Relaxed structures from a DFT study of S on C's site at the Si core of the 90° Shockley partial in SiC (F-43m)

They can include metastable forms and reference structures, such as a clean host or a free molecule. Learned potentials proposed many of the starting structures, and made any amorphous part.

The defect in the dipole's cell (C287SSi288, charge +2), relaxed in r2SCAN:
576
Lattice="15.0888 -15.1411 0.0158 16.9147 15.1411 -0.0209 0 0 12.3218" pbc="T T T"
Si 17.449 -12.275 0.015
C 12.053 -10.414 0.011
Si 13.835 -9.777 0.01
C 8.448 -7.893 0.025
C 13.823 -7.882 0.007
Si 15.61 -7.253 0.006
Si 10.247 -7.248 0.006
C 15.647 -5.362 0.006
C 20.927 -5.382 0.006
Si 22.7 -4.787 0.022
Si 6.586 -4.708 0.025
Si 12.103 -4.718 0.005
Si 17.437 -4.733 0.003
C 22.753 -2.903 0.024
C 27.839 -2.918 0.008
C 6.514 -2.804 0.027
C 12.218 -2.825 0.013
C 17.544 -2.845 0.002
Si 2.82 -2.188 0.04
Si 14.059 -2.194 0.008
C 2.6 -0.304 0.038
C 14.306 -0.312 0.007
Si 0.791 0.329 0.008
Si 6.054 0.395 0.042
C 16.283 2.212 -0.001
C 27.266 2.156 0.006
Si 18.084 2.841 -0.005
Si 29.039 2.829 -0.005
Si 12.83 2.903 0
C 18.154 4.733 0.001
C 23.55 4.677 0.031
C 12.867 4.765 0.005
Si 19.948 5.348 0.006
Si 25.353 5.315 0.009
Si 14.63 5.378 0.003
C 9.339 7.242 -0.003
C 14.633 7.255 0.006
C 19.964 7.251 0.003
Si 11.102 7.853 0.02
Si 16.395 7.885 0.001
Si 21.75 7.874 0.011
C 11.079 9.714 0.047
C 16.356 9.772 -0.004
C 21.724 9.786 -0.001
Si 12.822 10.354 0.006
Si 18.113 10.404 -0.003
C 18.004 12.295 -0.009
Si 14.46 12.908 -0.017
Si 10.926 0.506 0.139
Si 23.544 2.748 0.067
Si 24.521 -2.326 0.17
C 25.055 -0.502 0.606
Si 8.822 0.512 1.167
C 26.587 -0.495 1.317
C 9.407 -2.731 1.445
C 13.049 -12.934 1.547
C 14.736 -10.404 1.549
C 20.029 -10.363 1.531
Si 16.503 -9.767 1.548
C 11.131 -7.886 1.548
C 16.491 -7.883 1.545
C 21.775 -7.882 1.537
Si 12.933 -7.255 1.549
Si 18.262 -7.249 1.544
C 12.969 -5.352 1.549
C 18.294 -5.369 1.543
C 7.548 -5.297 1.546
Si 20.069 -4.754 1.545
Si 9.369 -4.662 1.509
Si 14.78 -4.729 1.547
C 20.153 -2.87 1.54
Si 16.709 -2.203 1.541
Si 11.352 -2.145 1.53
C 22.174 -0.384 1.49
C 16.944 -0.318 1.527
Si 18.769 0.31 1.499
Si 30.162 0.313 1.513
C 3.258 2.234 1.534
C 13.651 2.221 1.541
C 18.964 2.199 1.529
C 8.45 2.319 1.465
Si 20.798 2.8 1.534
Si 4.977 2.916 1.521
Si 15.43 2.851 1.541
Si 10.204 2.952 1.525
C 15.496 4.737 1.542
C 20.847 4.708 1.543
C 26.245 4.663 1.541
C 10.219 4.796 1.538
Si 6.696 5.407 1.508
Si 11.99 5.383 1.545
Si 17.274 5.366 1.541
C 17.288 7.259 1.541
Si 13.744 7.872 1.548
Si 19.065 7.887 1.542
C 13.709 9.748 1.549
C 19.035 9.787 1.537
Si 15.453 10.394 1.538
Si 20.808 10.428 1.541
C 15.358 12.279 1.526
Si 17.086 12.932 1.53
C 16.877 14.822 1.521
Si 14.807 -12.292 1.552
Si 11.131 -9.807 1.553
Si 23.546 -7.292 1.55
Si 7.543 -7.24 1.562
C 23.541 -5.446 1.559
Si 25.289 -4.839 1.625
C 3.813 -2.81 1.559
C 14.89 -2.837 1.551
Si 21.927 -2.274 1.554
Si 26.959 -2.331 1.555
Si 5.596 -2.136 1.603
C 5.333 -0.252 1.621
C 11.762 -0.296 1.589
Si 13.511 0.333 1.56
Si 3.468 0.355 1.569
Si 26.267 2.721 1.553
Si 22.653 5.32 1.569
C 11.987 7.243 1.557
C 22.666 7.251 1.55
C 25.26 -2.997 1.715
C 24.385 2.105 1.657
Si 23.92 0.228 1.87
C 9.094 -0.275 2.893
Si 8.607 -2.098 3.021
C 29.271 -0.337 3.011
Si 21.344 0.266 3.019
Si 27.395 0.262 2.963
Si 7.58 2.955 3.015
C 7.579 4.803 3.042
C 15.711 -12.924 3.089
Si 17.458 -12.279 3.093
C 12.05 -10.422 3.089
C 17.393 -10.399 3.087
Si 13.833 -9.782 3.088
Si 19.147 -9.754 3.081
C 8.442 -7.884 3.096
C 13.824 -7.887 3.086
C 19.131 -7.886 3.083
Si 15.61 -7.255 3.085
Si 20.895 -7.272 3.08
Si 10.238 -7.233 3.084
C 15.649 -5.366 3.084
C 20.904 -5.417 3.085
C 10.256 -5.3 3.07
Si 22.669 -4.846 3.092
Si 12.086 -4.704 3.086
Si 17.437 -4.735 3.083
Si 6.647 -4.643 3.094
C 22.676 -3.021 3.089
C 27.84 -2.905 3.103
C 12.168 -2.805 3.096
C 17.543 -2.848 3.08
C 6.645 -2.671 3.094
Si 2.846 -2.193 3.09
Si 14.037 -2.188 3.09
Si 19.333 -2.224 3.077
C 2.615 -0.304 3.088
C 14.304 -0.307 3.11
C 19.552 -0.336 3.056
Si 0.809 0.328 3.071
Si 16.115 0.325 3.085
Si 10.873 0.353 3.091
C 11.017 2.239 3.059
C 16.289 2.212 3.078
C 21.661 2.155 3.096
C 27.242 2.161 3.065
C 5.822 2.357 3.069
Si 18.091 2.839 3.073
Si 29.028 2.818 3.061
Si 12.795 2.858 3.076
C 12.847 4.736 3.083
C 18.16 4.735 3.078
C 23.547 4.679 3.129
Si 25.352 5.321 3.087
Si 9.343 5.403 3.074
Si 14.619 5.363 3.082
Si 19.956 5.354 3.083
C 14.627 7.244 3.085
C 9.337 7.253 3.082
C 19.975 7.264 3.08
Si 11.105 7.848 3.102
Si 16.391 7.88 3.081
Si 21.767 7.899 3.085
C 11.088 9.698 3.129
C 16.354 9.769 3.077
C 21.759 9.83 3.076
Si 12.821 10.357 3.095
Si 18.112 10.405 3.074
C 18.013 12.296 3.065
Si 14.452 12.916 3.056
Si 6.012 0.513 3.219
Si 23.533 2.751 3.186
Si 24.356 -2.35 3.267
C 23.845 -0.516 3.731
Si 8.11 0.518 4.247
C 22.307 -0.504 4.405
C 26.731 -0.382 4.548
C 13.034 -12.938 4.622
Si 14.801 -12.297 4.627
C 14.732 -10.408 4.629
C 20.028 -10.359 4.63
Si 11.15 -9.785 4.628
Si 16.501 -9.77 4.627
C 11.141 -7.873 4.621
C 16.488 -7.886 4.626
C 21.777 -7.879 4.621
Si 12.939 -7.25 4.623
Si 18.259 -7.253 4.623
Si 23.546 -7.282 4.637
Si 7.542 -7.241 4.634
C 12.975 -5.352 4.619
C 18.289 -5.376 4.624
C 23.543 -5.429 4.645
C 7.548 -5.301 4.634
Si 20.063 -4.767 4.623
Si 9.366 -4.664 4.621
Si 14.783 -4.73 4.622
C 20.139 -2.894 4.621
C 3.796 -2.83 4.621
C 14.897 -2.841 4.619
C 9.401 -2.733 4.621
Si 21.909 -2.331 4.612
Si 26.954 -2.274 4.633
Si 16.711 -2.204 4.619
Si 5.56 -2.138 4.597
Si 11.309 -2.149 4.647
C 16.947 -0.318 4.619
Si 3.407 0.345 4.644
Si 13.451 0.344 4.645
Si 18.75 0.314 4.602
Si 30.141 0.31 4.569
C 3.251 2.233 4.623
C 13.64 2.223 4.62
C 18.952 2.204 4.616
C 8.44 2.322 4.55
Si 15.429 2.848 4.616
Si 20.778 2.815 4.621
Si 26.338 2.8 4.636
Si 4.974 2.921 4.618
Si 10.199 2.907 4.597
C 15.494 4.735 4.621
C 20.84 4.719 4.627
C 26.28 4.707 4.62
C 10.216 4.768 4.609
Si 22.646 5.332 4.648
Si 6.698 5.405 4.593
Si 11.985 5.373 4.625
Si 17.274 5.363 4.619
C 11.985 7.236 4.638
C 17.287 7.255 4.62
C 22.664 7.257 4.63
Si 13.744 7.867 4.627
Si 19.064 7.882 4.619
C 13.711 9.74 4.628
C 19.031 9.78 4.613
Si 15.453 10.395 4.615
Si 20.802 10.418 4.608
C 15.357 12.285 4.601
Si 17.088 12.934 4.597
C 16.879 14.825 4.582
Si 25.298 -4.827 4.684
C 25.275 -2.976 4.74
C 5.156 -0.279 4.682
C 11.583 -0.268 4.692
C 24.557 2.139 4.741
Si 24.986 0.254 4.954
C 7.821 -0.278 5.969
Si 21.517 0.255 6.048
C 10.275 -5.329 6.148
C 6.515 -2.805 6.147
C 12.22 -2.825 6.147
Si 2.824 -2.189 6.146
Si 8.324 -2.118 6.081
C 19.639 -0.339 6.102
C 29.356 -0.339 6.126
Si 16.107 0.325 6.15
Si 27.562 0.261 6.082
C 21.692 2.155 6.137
C 5.874 2.268 6.143
Si 7.592 2.945 6.1
C 7.579 4.793 6.128
Si 9.345 5.392 6.147
C 18.006 12.295 6.141
Si 14.46 12.908 6.143
C 15.703 -12.923 6.17
Si 17.448 -12.275 6.169
C 12.053 -10.415 6.171
C 17.392 -10.394 6.168
Si 13.835 -9.777 6.17
Si 19.145 -9.739 6.163
C 8.448 -7.893 6.169
C 13.823 -7.882 6.167
C 19.136 -7.869 6.164
Si 15.61 -7.253 6.166
Si 20.906 -7.253 6.162
Si 10.247 -7.248 6.161
C 15.647 -5.362 6.165
C 20.927 -5.382 6.167
Si 22.7 -4.787 6.183
Si 6.587 -4.709 6.159
Si 12.103 -4.718 6.158
Si 17.437 -4.733 6.163
C 22.753 -2.903 6.185
C 27.84 -2.918 6.169
C 17.544 -2.845 6.161
Si 14.061 -2.194 6.156
Si 19.343 -2.222 6.152
C 2.599 -0.305 6.188
C 14.306 -0.311 6.161
Si 0.791 0.328 6.161
Si 6.05 0.393 6.16
C 16.283 2.213 6.158
C 27.266 2.156 6.166
C 11.077 2.35 6.152
Si 23.544 2.748 6.225
Si 18.085 2.841 6.155
Si 29.039 2.829 6.154
Si 12.832 2.904 6.159
C 18.154 4.733 6.161
C 23.55 4.677 6.188
C 12.868 4.766 6.166
Si 19.949 5.348 6.165
Si 25.353 5.315 6.162
Si 14.631 5.379 6.163
C 9.339 7.243 6.158
C 14.634 7.255 6.167
C 19.964 7.251 6.163
Si 11.103 7.853 6.18
Si 16.395 7.885 6.16
Si 21.75 7.874 6.163
C 11.079 9.714 6.208
C 16.356 9.773 6.157
C 21.725 9.785 6.155
Si 12.822 10.354 6.166
Si 18.113 10.404 6.151
Si 24.521 -2.326 6.331
Si 10.934 0.509 6.289
C 25.055 -0.502 6.767
Si 8.836 0.525 7.307
Si 5.445 -2.07 7.511
C 26.587 -0.494 7.478
C 9.457 -2.737 7.582
C 8.454 2.321 7.626
C 13.048 -12.934 7.708
Si 14.807 -12.291 7.711
C 14.736 -10.404 7.709
C 20.029 -10.367 7.693
Si 11.132 -9.809 7.712
Si 16.503 -9.767 7.708
C 11.131 -7.887 7.707
C 16.49 -7.882 7.706
C 21.775 -7.883 7.699
Si 7.552 -7.28 7.706
Si 12.934 -7.255 7.708
Si 23.545 -7.293 7.711
Si 18.262 -7.249 7.705
C 12.971 -5.351 7.707
C 18.293 -5.369 7.704
C 23.541 -5.447 7.72
C 7.558 -5.324 7.692
Si 20.069 -4.754 7.706
Si 9.392 -4.677 7.669
Si 14.782 -4.728 7.706
C 20.152 -2.87 7.701
C 3.775 -2.822 7.703
C 14.89 -2.835 7.706
Si 21.926 -2.274 7.715
Si 26.96 -2.331 7.716
Si 16.71 -2.202 7.699
Si 11.417 -2.139 7.668
C 22.173 -0.384 7.65
C 11.777 -0.287 7.745
C 16.944 -0.317 7.686
Si 13.526 0.339 7.716
Si 18.769 0.309 7.658
Si 30.163 0.313 7.672
Si 3.443 0.367 7.717
C 3.252 2.239 7.693
C 13.656 2.225 7.701
C 18.964 2.198 7.689
Si 26.267 2.719 7.712
Si 20.797 2.797 7.694
Si 4.977 2.91 7.677
Si 15.435 2.853 7.7
Si 10.21 2.958 7.683
C 15.497 4.739 7.703
C 20.846 4.704 7.704
C 26.244 4.662 7.699
C 10.221 4.799 7.699
Si 22.653 5.31 7.727
Si 6.696 5.405 7.668
Si 11.992 5.385 7.705
Si 17.275 5.366 7.701
C 11.987 7.245 7.717
C 22.665 7.241 7.708
C 17.287 7.258 7.702
Si 13.745 7.874 7.708
Si 19.062 7.882 7.699
C 13.71 9.749 7.71
C 19.033 9.784 7.697
Si 15.454 10.394 7.697
Si 20.802 10.411 7.681
C 15.361 12.28 7.685
Si 17.09 12.934 7.683
C 16.88 14.823 7.679
Si 25.289 -4.839 7.786
C 5.302 -0.234 7.751
C 24.385 2.104 7.817
C 25.26 -2.997 7.876
Si 23.92 0.227 8.031
C 9.148 -0.222 9.055
Si 27.396 0.262 9.124
C 12.049 -10.422 9.25
C 17.392 -10.397 9.248
Si 13.833 -9.782 9.249
Si 19.147 -9.756 9.242
C 13.823 -7.886 9.247
C 19.131 -7.887 9.244
Si 15.61 -7.255 9.246
Si 20.895 -7.272 9.241
Si 10.244 -7.244 9.245
C 15.648 -5.365 9.245
C 20.903 -5.417 9.246
C 10.264 -5.305 9.231
Si 12.099 -4.706 9.247
Si 17.437 -4.734 9.244
C 17.541 -2.847 9.241
Si 19.332 -2.224 9.238
Si 8.976 -2.015 9.175
C 19.551 -0.336 9.217
C 29.273 -0.336 9.172
Si 0.804 0.331 9.232
Si 16.12 0.326 9.246
Si 21.344 0.264 9.18
C 16.291 2.213 9.239
C 27.242 2.162 9.226
C 5.821 2.339 9.229
C 11.031 2.257 9.221
Si 18.091 2.837 9.234
Si 29.028 2.818 9.222
Si 12.807 2.868 9.237
Si 7.58 2.951 9.173
C 12.851 4.742 9.244
C 18.158 4.732 9.239
C 7.578 4.799 9.203
Si 19.952 5.343 9.244
Si 25.354 5.309 9.248
Si 9.342 5.402 9.234
Si 14.622 5.367 9.243
C 14.628 7.246 9.246
C 9.336 7.251 9.243
C 19.966 7.253 9.241
Si 16.391 7.881 9.242
Si 21.752 7.855 9.247
C 16.355 9.77 9.238
C 21.741 9.802 9.237
Si 18.112 10.404 9.235
C 18.012 12.296 9.226
Si 14.454 12.917 9.217
C 15.709 -12.922 9.25
Si 17.453 -12.274 9.254
C 8.444 -7.894 9.257
Si 6.645 -4.922 9.254
Si 22.669 -4.847 9.253
C 22.676 -3.021 9.25
C 27.843 -2.905 9.264
C 12.186 -2.802 9.257
S 6.679 -2.629 9.262
Si 2.831 -2.18 9.25
Si 14.054 -2.185 9.252
C 2.615 -0.297 9.25
C 14.31 -0.304 9.271
Si 10.924 0.389 9.255
C 21.66 2.153 9.257
Si 23.533 2.747 9.347
C 23.546 4.675 9.29
Si 11.105 7.848 9.263
C 11.088 9.698 9.29
Si 12.821 10.357 9.256
Si 24.356 -2.35 9.428
Si 6.006 0.495 9.373
C 23.844 -0.516 9.892
Si 8.116 0.514 10.42
C 22.307 -0.504 10.566
C 26.731 -0.382 10.709
Si 30.142 0.311 10.732
C 8.438 2.317 10.709
C 16.881 14.826 10.746
C 13.034 -12.938 10.784
Si 14.801 -12.296 10.79
C 14.732 -10.407 10.79
C 20.028 -10.364 10.79
Si 11.15 -9.787 10.791
Si 16.5 -9.77 10.789
C 11.141 -7.874 10.785
C 16.488 -7.885 10.787
C 21.777 -7.881 10.782
Si 7.551 -7.28 10.813
Si 12.94 -7.25 10.786
Si 18.259 -7.253 10.784
Si 23.546 -7.282 10.799
C 12.976 -5.351 10.784
C 18.288 -5.376 10.785
C 23.543 -5.43 10.806
C 7.558 -5.327 10.81
Si 20.063 -4.767 10.784
Si 25.298 -4.827 10.845
Si 9.389 -4.678 10.783
Si 14.785 -4.729 10.786
C 20.138 -2.894 10.782
C 3.754 -2.84 10.8
C 14.897 -2.839 10.787
C 9.448 -2.732 10.801
Si 21.908 -2.331 10.773
Si 26.954 -2.274 10.793
Si 16.712 -2.203 10.783
Si 11.367 -2.142 10.831
C 16.947 -0.318 10.783
Si 13.464 0.349 10.812
Si 18.75 0.313 10.764
Si 3.385 0.361 10.815
C 3.246 2.24 10.784
C 13.645 2.226 10.783
C 18.952 2.203 10.778
Si 15.432 2.85 10.779
Si 20.777 2.812 10.783
Si 26.338 2.799 10.799
Si 4.974 2.916 10.782
Si 10.2 2.908 10.761
C 15.494 4.736 10.782
C 20.839 4.715 10.789
C 26.28 4.706 10.784
C 10.214 4.768 10.77
Si 22.646 5.322 10.813
Si 6.698 5.404 10.754
Si 11.985 5.373 10.787
Si 17.274 5.362 10.781
C 11.985 7.236 10.799
C 22.662 7.248 10.794
C 17.286 7.254 10.781
Si 13.744 7.867 10.788
Si 19.06 7.877 10.784
C 13.712 9.741 10.789
C 19.029 9.776 10.774
Si 15.453 10.395 10.777
Si 20.796 10.403 10.791
C 15.36 12.285 10.763
Si 17.09 12.935 10.764
C 25.275 -2.976 10.901
C 5.14 -0.251 10.87
C 11.6 -0.26 10.857
C 24.557 2.138 10.903
Si 5.4 -2.067 11.021
Si 24.986 0.254 11.116
C 7.82 -0.281 12.122
Si 21.517 0.255 12.21
Si 27.562 0.261 12.243
C 15.703 -12.923 12.333
C 17.392 -10.393 12.33
Si 19.145 -9.739 12.324
C 19.136 -7.869 12.324
Si 20.906 -7.253 12.323
C 10.274 -5.328 12.314
Si 19.343 -2.222 12.314
Si 8.325 -2.121 12.267
C 19.639 -0.339 12.264
C 29.356 -0.339 12.288
Si 16.106 0.325 12.315
C 21.692 2.155 12.3
C 5.874 2.269 12.309
C 11.074 2.348 12.314
Si 7.592 2.944 12.265
C 7.579 4.792 12.288
Si 9.345 5.391 12.309
